{"compound": "amorphous indium gallium zinc oxide with an atomic ratio of In:Ga:Zn = 1:1:2", "system": "Zn atom (bonded to 3 O; 3.41 Å from the defect) at interstitial H (charge -1; as H on metal; nearest metals Ga at 1.7 Å, In at 1.9 Å, Zn at 2.7 Å, In at 3.1 Å and Zn at 3.2 Å)", "method": "HSE06 on r2SCAN geometries", "remark": "such values missed their lab check; a learned potential made the glass; usually not the lowest form at this charge", "quadrupole coupling C_Q of ⁶⁷Zn [MHz]": 42.4}
{"compound": "bare cobalt(0001)", "system": "reaction [C2H5O]* + MoO2Cl2 → Cl* + [C2H5O]MoO2Cl* at a full inhibitor layer of ethanol (bound by EtOH → C2H5O* + ½ H2; 5.4 per nm²), less one molecule per cell,, supercell area 1.47 nm², p_gas = 10 Pa", "method": "transition-state theory on optB88-vdW//r2SCAN+rVV10", "remark": "not checked against measurements; a lower path may exist; from a constrained structure, not a true saddle; the reference layer relaxed to a lower form; the top may be a constrained point on the way into the layer; with estimated vibrations", "log10 of the net rate per site in s⁻¹, ignoring competing reactions (250 °C)": -2.4, "log10 of the net rate per site in s⁻¹, ignoring competing reactions (400 °C)": 1.1, "log10 of the net rate per site in s⁻¹, ignoring competing reactions (550 °C)": 1.5}
{"compound": "dissociation of adsorbed O2 into 2 adsorbed O atoms on Ir(211)", "method": "optB88-vdW//rev-vdW-DF2", "remark": "not checked against measurements", "reaction energy (each species adsorbed separately) [eV]": -2.71}
{"compound": "corundum (aluminum oxide)", "system": "hydrogen at an interstitial site (H_i), defects of charge -1 at 1 × 10²⁰ cm⁻³, no scattering by free electrons or holes", "method": "HSE06 (partly with r2SCAN force constants) + T-matrix and Boltzmann transport", "remark": "the same calculation in r2SCAN missed its lab check on dopants that give free carriers; the defect's scattering is probably a little low", "mean phonon-defect scattering rate (2 THz) [ns⁻¹]": 0.77, "mean phonon-defect scattering rate (3 THz) [ns⁻¹]": 4.0, "mean phonon-defect scattering rate (4 THz) [ns⁻¹]": 13, "mean phonon-defect scattering rate (6 THz) [ns⁻¹]": 120, "mean phonon-defect scattering rate (8 THz) [ns⁻¹]": 120, "mean phonon-defect scattering rate (12 THz) [ns⁻¹]": 140}
{"compound": "5-layer stack of WS2 in AbA BaB AcA CaC AcA stacking", "system": "stacking sequence read from the bottom up, capital letters denote anions", "method": "rev-vdW-DF2 with spin-orbit coupling", "remark": "not checked against measurements", "mean electrostatic potential at layer 2's atoms minus layer 1's (from the bottom) [mV]": 8.3, "mean electrostatic potential at layer 3's atoms minus layer 2's (from the bottom) [mV]": -60.1, "mean electrostatic potential at layer 4's atoms minus layer 3's (from the bottom) [mV]": -1.1, "mean electrostatic potential at layer 5's atoms minus layer 4's (from the bottom) [mV]": -8.1}
{"compound": "amorphous In-Ga-Zn oxide (In:Ga:Zn = 1:4:1)", "system": "O atom (bonded to 3 Ga; 3.26 Å from the defect) at an O vacancy holding one H (charge -1; as H on metal; the missing O was bonded to 3 Ga; nearest metals Ga at 1.5 Å, Ga at 1.6 Å, Ga at 2.1 Å, Ga at 2.7 Å and Ga at 3.4 Å)", "method": "LAK on r2SCAN geometries", "remark": "such values missed their lab check; a learned potential made the glass; metals trap two of the electrons, and in HSE06 such forms are almost never as stable as charge +1", "quadrupole coupling C_Q of ¹⁷O [MHz]": 5.05}
{"compound": "dried a-SiO2 slab with a free OH coverage of 1.4 nm⁻² and strained Si exposed at the surface", "system": "C atom (bonded to 3 H and Hf) of intact adsorbed Hf(MeCp)2Me(OMe), surface concentration Γ = 0.69 nm⁻²", "method": "PBEsol ΔSCF on r2SCAN+rVV10 geometries", "remark": "not checked against measurements; one small patch, and a learned potential made the glass; the surface is metastable, as it has a lower form", "core-level C 1s binding-energy shift (relative to C bonded to 3 H and Hf in gaseous Hf(MeCp)2Me(OMe)) [eV]": -0.03}
{"compound": "amorphous In-Ga-O with In:Ga = 3:1", "system": "O atom (neighbours In at 2.04 Å (which has 4 O), In at 2.12 Å (5 O), In at 2.22 Å (6 O); 2.57 Å from the defect) at an O vacancy (charge +1; the missing O was bonded to 3 In and 1 Ga; nearest metals Ga at 1.9 Å, In at 2.1 Å, In at 2.4 Å, In at 2.5 Å and In at 3.7 Å)", "method": "r2SCAN meta-GGA", "remark": "not checked against measurements; a learned potential made the glass; this form is never the stable one in HSE06", "isotropic ¹⁷O hyperfine coupling [MHz]": -52.0, "principal ¹⁷O hyperfine value (smallest in size) [MHz]": -39.8, "principal ¹⁷O hyperfine value (middle in size) [MHz]": -40.1, "principal ¹⁷O hyperfine value (largest in size) [MHz]": -76.0}
{"compound": "gadolinium and niobium co-doped tetragonal-phase HfO2 (P42/nmc), at 3.12% and 3.12% of cation sites, respectively", "system": "relaxed lattice parameters and positions (zero stress), one Hf30GdNbO64 SQS, no configurational averaging", "method": "r2SCAN+rVV10", "remark": "this method missed its lab check", "energy relative to the polar Pca21 phase [meV per formula unit]": 67.5}
{"compound": "gaseous TaO2Br⁺", "system": "doublet, cation of: bromodioxotantalum", "method": "ωB97X-D3(BJ)", "highest Hirshfeld spin population on one O atom": 0.85, "Hirshfeld spin population on the Br atom": 0.01}
{"compound": "amorphous HfO2 with 6.7 OH per nm²", "system": "reaction Ru(cymene)(chd) → Ru(cymene)* + chd (Ru(cymene)(chd) = (1,3-cyclohexadiene)(p-cymene)ruthenium), 1.19 nm² cell, gas at 10 Pa", "method": "transition-state theory on optB88-vdW//r2SCAN+rVV10", "remark": "r2SCAN+rVV10 missed its lab check on sticking probabilities; a lower path may exist; crowded by its periodic images; one patch of a glass that a learned potential made; with estimated vibrations", "log10 of the rate constant of the reaction from the adsorbed state in s⁻¹ (250 °C)": -18.1}
{"compound": "rutile tin dioxide", "system": "hydrogen at an interstitial site (H_i), charge +1, Cs symmetry, local vibrational mode: the 3rd highest of 3, a bend or wag of H across its bond to O", "method": "r2SCAN meta-GGA", "harmonic wavenumber [cm-1]": 868, "harmonic wavenumber (¹⁸O in place of ¹⁶O at an O 0.99 Å from the defect's H) [cm-1]": 863}
{"compound": "bare W(100)", "system": "one impact of a neutral 15 eV He atom, incident along the normal, on a line that passes 1.19 Å from W at the top and 1.11 Å from W 1.5 Å below the top, slab at 0 K", "method": "r2SCAN molecular dynamics", "remark": "one trajectory, not a mean", "greatest depth of the He (below the host's highest atom, negative above it) [Å]": 0.41, "closest approach of the projectile to any W atom [Å]": 1.22, "greatest recoil energy of any of the slab's W atoms [eV]": 0.60}
{"compound": "the gas-phase reaction Ga(tBu)Cl2 → GaCl2 + tBu", "method": "r2SCAN-D4//PBE0-D3(BJ)", "remark": "not checked against measurements", "bond dissociation enthalpy at 298 K [kJ/mol]": 242.3}
{"compound": "(0001) face of 4H-SiC with each surface silicon capped by a single hydrogen atom", "system": "loss peak (mostly the Si-H stretch of SiH bonded to three C) in the infrared difference spectrum (after less before, reacting groups only, field normal to the surface, 20 cm-1 line width) of the step Si-H* + MoO2Cl2 → Si-MoO2Cl* + HCl, A_cell = 1.0 nm²", "method": "r2SCAN+rVV10", "remark": "the product may have lower forms", "harmonic wavenumber [cm-1]": 2189}
{"compound": "tetragonal P42/nmc HfO2 with N occupying 3.12% of anion sites and compensating V_O on 1.56% of O sites", "system": "in-plane lattice fixed to that of the (111)-oriented polar phase under 0% biaxial strain, own lowest-energy orientation, Hf32O61N2 supercell", "method": "DFT (PBEsol)", "remark": "not checked against measurements; the tetragonal cell is distorted, and is tetragonal only on average", "shortest edge of the pseudocubic cell [Å]": 5.071, "middle edge of the pseudocubic cell [Å]": 5.091, "longest edge of the pseudocubic cell [Å]": 5.143}
{"compound": "wurtzite gallium nitride", "system": "antimony incorporated on the gallium sublattice (SbGa), net magnetization 1 μB (q = +1), 0 μB (q = 0)", "method": "HISS", "remark": "one vibration describes it poorly; such barriers missed their lab check, and real ones can be far lower", "classical capture barrier from the configuration-coordinate curves (electron capture at charge +1) [eV]": 0.00, "Marcus capture barrier (electron capture at charge +1) [eV]": 0.02, "classical capture barrier from the configuration-coordinate curves (hole capture at charge 0) [eV]": 1.24, "Marcus capture barrier (hole capture at charge 0) [eV]": 0.72}
{"compound": "amorphous InGaZnO4 generated with a cooling rate of 3 K/ps", "system": "O atom (bonded to 2 In and 2 Ga; to 2 In and 1 Ga without the defect; 3.41 Å from the defect) at an O vacancy holding one H (charge +1; as H on metal; the missing O was bonded to 2 Ga and 1 Zn; nearest metals Ga at 1.8 Å, Ga at 2.0 Å, Zn at 2.7 Å, Zn at 2.9 Å and Zn at 3.2 Å)", "method": "r2SCAN meta-GGA", "remark": "not checked against measurements; a learned potential made the glass; without the cell's charged background, about 0.2 eV higher per unit of positive charge; with the core hole its sign may differ", "initial-state O 1s binding-energy shift (relative to its element's mean in the defect-free film) [eV]": 0.48, "initial-state O 1s binding-energy shift (relative to the same atom without the defect) [eV]": 0.42}
{"compound": "amorphous indium gallium zinc oxide with an atomic ratio of In:Ga:Zn = 1:3:2", "system": "O atom (bonded to 1 In, 1 Ga and 2 Zn; 3.17 Å from the defect) at interstitial H (charge -1; as H on metal; nearest metals Zn at 1.8 Å, In at 1.8 Å, Ga at 2.6 Å, Zn at 2.9 Å and Zn at 3.0 Å)", "method": "LAK on r2SCAN geometries", "remark": "such values missed their lab check; a learned potential made the glass; usually not the lowest form at this charge", "quadrupole coupling C_Q of ¹⁷O [MHz]": -4.03}
{"compound": "rock salt Al0.67Sc0.33N with compensating vacancies on 2.08% of the cation sites and compensating vacancies on 2.08% of the N sites", "system": "relaxed lattice parameters and positions (zero stress), one Al31Sc16N47 SQS, no configurational averaging", "method": "HSE06 on r2SCAN+rVV10 geometries", "remark": "the same calculation in r2SCAN+rVV10 missed its lab check", "energy relative to the wurtzite phase [meV per formula unit]": 70.8}
{"compound": "pre-reaction complex of the gas-phase reaction Al(CH3)3 + SiCl(OSiH3)3 → Al(CH3)2Cl + Si(CH3)(OSiH3)3", "system": "singlet; second reactant: a molecular model of a chloride; surface modeled: silica", "method": "ωB97X-D3(BJ)", "Si-C distance (bond that the reaction forms) [Å]": 3.39, "Si-C Mayer bond order (bond that the reaction forms)": 0.03}
{"compound": "decomposition of surface-bound CH2CH(CH)O to surface-bound CH2CH(C)O and hydrogen adatom on Mo(321)", "method": "rev-vdW-DF2", "C-H distance in the transition state (breaking bond) [Å]": 1.49, "magnitude of the transition state's imaginary frequency (rigid slab) [cm-1]": 862, "net Bader charge on the adsorbate in the transition state [e]": -1.93, "zero-point correction to the forward barrier [eV]": -0.16}
{"compound": "product complex for the gas-phase ligand-exchange reaction CuCl + SiH2I2 → CuI + SiH2ClI", "system": "total electron spin 0", "method": "ωB97X-D3(BJ)", "Si-Cl distance (bond that the reaction forms) [Å]": 2.02, "Si-Cl Mayer bond order (bond that the reaction forms)": 1.24}
{"compound": "Al2Pd", "space_group": "Fm-3m", "method": "optB88-vdW//rev-vdW-DF2", "remark": "not checked against measurements; counts from a falsely ferromagnetic state of an element", "harmonic free energy of formation at 200 °C [eV/atom]": -0.659, "harmonic free energy of formation at 300 °C [eV/atom]": -0.657, "harmonic free energy of formation at 400 °C [eV/atom]": -0.655}
{"compound": "Co single atom + V_S(top) + V_S(bottom), nearest pair, in free-standing 1T-ZrS2 monolayer", "method": "HSE06+rVV10 on r2SCAN+rVV10 geometries", "remark": "not checked against measurements; the empty opening is metastable", "barrier to pass through the sheet from where it lands [eV]": 1.42}
{"compound": "hcp Ru Σ7 (21-30)[0001] symmetrical tilt grain boundary with Mo impurity", "system": "0.61 nm² per solute atom", "method": "DFT (PBEsol)", "remark": "only its sign in r2SCAN was checked against measurements; the host has moments that may be an artifact", "Rice-Wang change in the work of separation per solute atom (negative if embrittling) (solute left where the cleavage finds it) [eV]": 0.27}
{"compound": "polar orthorhombic Hf0.5Zr0.5O2 (space group 29) with cation-site Sc at 12.5% and compensating O vacancies on 3.12% of the O sublattice", "system": "(111) film, +2% biaxial strain, Hf14Zr14Sc4O62 SQS cell, single domain, axis 1 = long axis, axis 3 ∥ P (fluorite reference)", "method": "r2SCAN+rVV10", "remark": "not checked against measurements; the polar phase is strongly distorted", "elastic constant C44 [GPa]": 40, "elastic constant C55 [GPa]": 24, "elastic constant C66 [GPa]": 54}
{"compound": "P–Mo pair (neutral atoms, isolated)", "system": "lowest state found, head-on (180° c.m. scattering), c.m. energies", "method": "scalar-relativistic Hartree-Fock", "remark": "not checked against measurements", "distance of closest approach (at 1 eV) [Å]": 1.969, "distance of closest approach (at 3 eV) [Å]": 1.804, "distance of closest approach (at 10 eV) [Å]": 1.558, "distance of closest approach (at 30 eV) [Å]": 1.312, "distance of closest approach (at 100 eV) [Å]": 1.030, "distance of closest approach (at 300 eV) [Å]": 0.778}
{"compound": "slab model of the orthorhombic Pca21 Hf0.5Zr0.5O2 (010) surface (free-standing, 4 cation layers)", "system": "polar c axis, layer-by-layer Hf/Zr ordering, 2 adsorbed H2O per face per 27 Å² surface unit cell", "method": "r2SCAN+rVV10", "remark": "not checked against measurements", "surface stress along the cell's 5.06 Å edge (positive if tensile) [N/m]": -0.93, "surface stress perpendicular to the cell's 5.06 Å edge (positive if tensile) [N/m]": -1.39, "magnitude of the shear surface stress along the cell's 5.06 Å edge [N/m]": 0.19}
{"compound": "XeF2 adsorbate on a clean TiN(100) substrate", "system": "coverage 0.86 per nm², reacted: split into Xe (on Ti) and 2 × F (on Ti), 2 Xe-F bonds opened", "method": "r2SCAN+rVV10", "shortest bond from adsorbate Xe to surface Ti [Å]": 3.26, "shortest bond from adsorbate F to surface Ti [Å]": 1.81}
{"compound": "germanium", "space_group": "Fd-3m", "system": "Pd interstitial at the (111) coherent twin boundary, net charge 0 e", "method": "r2SCAN (VASP)", "Bader charge of Pd (on the lowest site in the fault) [e]": -0.3, "shortest Pd-Ge distance (on the lowest site in the fault) [Å]": 2.472, "Bader charge of Pd (far from the fault) [e]": -0.3, "shortest Pd-Ge distance (far from the fault) [Å]": 2.471, "relaxation volume (far from the fault) [Å³]": 15.2}
{"compound": "aqueous cleavage of the Si-N bond of Si(OSi(OH)3)(OH)2-NHSiH3 (a cluster model of nitride with silica on it) by F⁻", "system": "3 extra explicit H2O, [etchant] = 1 M, associative pathway", "method": "ωB97M-V/C-PCM//B3LYP-D4", "remark": "this method missed its lab check; ωB97M-V's Si-N barriers are far below those from measured etch rates", "Gibbs energy barrier at 25 °C (largest rise from the reactants or any minimum reached first) [kJ/mol]": 59.9, "log10 of the Eyring rate per bond in s⁻¹ (25 °C, 1 mol/L of etchant)": 2.3}